Compound & Space group & Case & Theory & Remark & Result \\
\hline
gas-phase ion-pair formation e⁻ + PMe2(OSiMe3) → PMe2⁺ + OSiMe3⁻ + e⁻ & - & - & r2SCAN-D4//ωB97X-D3(BJ) & not checked against measurements & minimum energy thermochemically required for the reaction at 0 K 9.27 eV \\
amorphous indium gallium oxide with an atomic In:Ga ratio of 3:1 & - & O atom (bonded to 2 In and 1 Ga; 3.47 Å from the defect) at interstitial H (charge -1; as H on metal; nearest metals In at 1.8 Å, In at 2.0 Å, Ga at 2.8 Å, In at 3.0 Å and Ga at 3.7 Å) & HSE06 on r2SCAN geometries & such values missed their lab check; a learned potential made the glass; usually not the lowest form at this charge & oxygen-17 quadrupolar coupling C_Q 5.88 MHz \\
aqueous [Te(OH)6] & - & octahedral, singlet & ωB97M-V/SMD//B3LYP-D4 with no outer waters & - & lowest Te–OH Wiberg bond index 0.60; maximum Te–OH Wiberg bond index 0.62 \\
gas-phase reaction W(CO)5 → W(CO)4 + CO & - & - & ωB97M-V//PBE0-D3(BJ) & this method missed its lab check & bond-breaking enthalpy at 298 K 177.1 kJ/mol; reaction Gibbs free energy at 298 K and 1 bar 130 kJ/mol; reaction Gibbs free energy at 500 K and 1 bar 97 kJ/mol; reaction Gibbs free energy at 700 K and 1 bar 64 kJ/mol \\
RhF(OH)⁺ → Rh(OH)⁺ + F (gas phase) & - & - & ωB97M-V//ωB97X-D3(BJ) & not checked against measurements; a ground state's spin is unsure & ΔE_diss(0 K) 2.81 eV \\
wurtzite BeO & P63mc & F substituting for O (F_O), net charge +1 e & DFT (PBEsol) & - & F self-force constant along the softest principal axis 7.9 eV/Å²; middle eigenvalue of the on-site force-constant matrix of F 8.1 eV/Å²; on-site IFC of F (stiffest axis) 8.1 eV/Å² \\
polar orthorhombic (Pca21) Hf0.5Zr0.5O2 with Ba on 6.25% of the cation sites and compensating vacancies on 3.12% of the O sites & - & (001) film at +2% biaxial strain, one quasi-random Hf15Zr15Ba2O62 cell, single domain, axis 1 the long one and 3 along the polarization as counted from fluorite & r2SCAN meta-GGA & not checked against measurements & stiffness matrix element C44 73 GPa; stiffness matrix element C55 47 GPa; stiffness matrix element C66 66 GPa \\
bare NiSi(010), in the setting Pnma, whose b is the shortest axis & - & Cl atom (bonded to Ti, and to Si of the surface; one of 2 alike) of intact adsorbed TiCl4, coverage 0.89 per nm² & RPBE ΔSCF on r2SCAN+rVV10 geometries & its lab check passed, but had no case like this; the thin slab distorts; the surface is metastable, as it has a lower form; may be in another magnetic state; at best metastable, as a reacted form is lower & Cl 2p3/2 BE (vs. EF, one-point calibration to experiment) 199.22 eV \\
gaseous [Ag(iPr-fmd)]2 & - & iPr-fmd: N,N'-diisopropylformamidinato & PBE0-D3(BJ) & - & electric dipole moment 0.00 D; HOMO eigenvalue -5.43 eV; calculated ΔE_HOMO-LUMO 5.21 eV; zero-point vibrational energy (ZPVE) 1139.0 kJ/mol; standard absolute molar entropy, 298 K 722 J/(mol K); harmonic IR peak position of the most intense band 1676 cm⁻¹ \\
dissociation of adsorbed TiHF into adsorbed TiF and H on the N/Ti-terminated TiN(100) surface & - & - & rev-vdW-DF2 & - & length of the breaking Ti-H bond in the transition state 4.14 Å; modulus of the imaginary harmonic frequency of the transition structure on a rigid slab 69 cm⁻¹; q_Bader(ads) at the TS -0.13 e; ΔE_ZPE‡ for the forward reaction -0.04 eV \\
cubic Mo & Im-3m & kink in a step parallel to the [1-11] direction on the (110) facet, no reconstruction, (15 10 -3) vicinal surface with 8.7 Å wide terraces and a kink-kink distance of 9.9 Å, average for 10-fold coordinated Mo atoms (neighbors within 3.25 Å) & DFT (PBEsol) & - & outward displacement from the bulk position normal to the vicinal surface -0.09 Å; average relative bond-length change Δd/d_bulk -1.4 %; εd − EF (occupied states only) -2.37 eV \\
Si3N4 (amorphous, 4.3 NH2 + 4.3 NH per nm²) & - & C atom (in a molecule with no bond to the surface; bonded to H and 2 O) of intact adsorbed HCOOH, adsorbate coverage of 0.86 per nm² & PBEsol ΔSCF on r2SCAN+rVV10 geometries & not checked against measurements; one small patch, and a learned potential made the glass; the surface is metastable, as it has a lower form; less sure, as electrons probably drifted into a level that the hole pulls down & C 1s CLS (ref. C bonded to H and 2 O in HCOOH gas) -2.87 eV \\